formula  space group  case  method  remark  result
4H-carborundum  -  Ti_Si-Si_C pair, in its lowest form at each charge  HSE  not checked against measurements  transition level above the valence band top at a hydrostatic volume change of -1.5% (0/-1) 2.958 eV; transition level above the valence band top at a hydrostatic volume change of +1.5% (0/-1) 2.896 eV; transition level above the valence band top at -2% biaxial strain in the (001) plane (0/-1) 2.868 eV; transition level above the valence band top at +2% biaxial strain in the (001) plane (0/-1) 2.787 eV; transition level above the valence band top at -1% strain under uniaxial stress along [100] in the most favourable orientation (0/-1) 2.853 eV; transition level above the valence band top at +1% strain under uniaxial stress along [100] in the most favourable orientation (0/-1) 2.871 eV
β-Ga2O3  C2/m  Fe on Ga's site next to Li on Ga's site, in its lowest form at each charge  HSE  the supercell may bias an open shell's anisotropy; its two charges lie on unlike sites or axes; not checked against measurements  transition level above the valence band top at a hydrostatic volume change of -1.5% (-1/-2) 1.861 eV; transition level above the valence band top at a hydrostatic volume change of +1.5% (-1/-2) 1.677 eV; transition level above the valence band top at -2% biaxial strain in the (001) plane (-1/-2) 1.951 eV; transition level above the valence band top at +2% biaxial strain in the (001) plane (-1/-2) 1.457 eV; transition level above the valence band top at -1% strain under uniaxial stress along [100] (-1/-2) 1.781 eV; transition level above the valence band top at +1% strain under uniaxial stress along [100] (-1/-2) 1.758 eV
bixbyite scandium sesquioxide  -  V_Sc-N_O pair, in its lowest form at each charge  HSE  its two charges lie on unlike sites or axes; not checked against measurements  transition level above the valence band top at a hydrostatic volume change of -1.5% (+4/+2) 1.021 eV; transition level above the valence band top at a hydrostatic volume change of +1.5% (+4/+2) 1.143 eV; transition level above the valence band top at -1% strain under uniaxial stress along [110] in the most favourable orientation (+4/+2) 1.059 eV; transition level above the valence band top at +1% strain under uniaxial stress along [110] in the most favourable orientation (+4/+2) 1.107 eV
β-trisilicon tetranitride  -  Mg_Si-B_Si pair, in its lowest form at each charge  HSE  the supercell may bias an open shell's anisotropy; its two charges lie on unlike sites or axes; not checked against measurements  transition level above the valence band top at a hydrostatic volume change of -1.5% (0/-2) 1.050 eV; transition level above the valence band top at a hydrostatic volume change of +1.5% (0/-2) 1.088 eV; transition level above the valence band top at -2% biaxial strain in the (001) plane (0/-2) 0.847 eV; transition level above the valence band top at +2% biaxial strain in the (001) plane (0/-2) 1.336 eV; transition level above the valence band top at -1% strain under uniaxial stress along [100] in the most favourable orientation (0/-2) 1.042 eV; transition level above the valence band top at +1% strain under uniaxial stress along [100] in the most favourable orientation (0/-2) 1.102 eV
quartz (silicon(IV) oxide)  P3_221, no. 154  H_i-Mg_Si pair, in its lowest form at each charge  HSE  the supercell may bias an open shell's anisotropy; not checked against measurements  transition level above the valence band top at a hydrostatic volume change of -1.5% (0/-1) 1.965 eV; transition level above the valence band top at a hydrostatic volume change of +1.5% (0/-1) 2.022 eV; transition level above the valence band top at -2% biaxial strain in the (001) plane (0/-1) 1.920 eV; transition level above the valence band top at +2% biaxial strain in the (001) plane (0/-1) 2.094 eV; transition level above the valence band top at -1% strain under uniaxial stress along [100] in the most favourable orientation (0/-1) 1.988 eV; transition level above the valence band top at +1% strain under uniaxial stress along [100] in the most favourable orientation (0/-1) 2.012 eV
rhombohedral lanthanum aluminium oxide  -  N_O-Mg_Al pair, in its lowest form at each charge  HSE  rough, as the host's stress is far from linear; the supercell may bias an open shell's anisotropy; not checked against measurements  transition level above the valence band top at a hydrostatic volume change of -1.5% (+3/+2) 1.237 eV; transition level above the valence band top at a hydrostatic volume change of +1.5% (+3/+2) 1.251 eV; transition level above the valence band top at +2% biaxial strain in the (001) plane (+3/+2) 0.905 eV; transition level above the valence band top at -1% strain under uniaxial stress along [100] in the most favourable orientation (+3/+2) 1.344 eV; transition level above the valence band top at +1% strain under uniaxial stress along [100] in the most favourable orientation (+3/+2) 1.246 eV
bixbyite In2O3  Ia-3  Zr on In's site next to interstitial O, in its lowest form at each charge  HSE  the pair may not be bound; the supercell may bias an open shell's anisotropy; not checked against measurements  transition level above the valence band top at a hydrostatic volume change of -1.5% (+2/+1) 0.246 eV; transition level above the valence band top at a hydrostatic volume change of +1.5% (+2/+1) 0.347 eV; transition level above the valence band top at -2% biaxial strain in the (001) plane in the most favourable orientation (+2/+1) 0.213 eV; transition level above the valence band top at +2% biaxial strain in the (001) plane in the most favourable orientation (+2/+1) 0.349 eV; transition level above the valence band top at -1% strain under uniaxial stress along [110] in the most favourable orientation (+2/+1) 0.284 eV; transition level above the valence band top at +1% strain under uniaxial stress along [110] in the most favourable orientation (+2/+1) 0.311 eV
cubic yttrium sesquioxide  -  Zr_Y-Al_Y pair, in its lowest form at each charge  HSE  the supercell may bias an open shell's anisotropy; unreliable, as a carrier is only weakly bound; its two charges lie on unlike sites or axes; not checked against measurements  transition level above the valence band top at a hydrostatic volume change of -1.5% (+1/0) 5.071 eV; transition level above the valence band top at a hydrostatic volume change of +1.5% (+1/0) 5.015 eV; transition level above the valence band top at -2% biaxial strain in the (001) plane in the most favourable orientation (+1/0) 4.939 eV; transition level above the valence band top at +2% biaxial strain in the (001) plane in the most favourable orientation (+1/0) 4.815 eV; transition level above the valence band top at -1% strain under uniaxial stress along [110] in the most favourable orientation (+1/0) 5.034 eV; transition level above the valence band top at +1% strain under uniaxial stress along [110] in the most favourable orientation (+1/0) 5.028 eV